compound; symmetry; theory; energy to lift an f electron into the empty bands, in the Hubbard-I limit [eV]
PrY₃Zn₂; No. 123; PBEsol; 3.3
NdHBr₂; No. 194; PBEsol; 6.7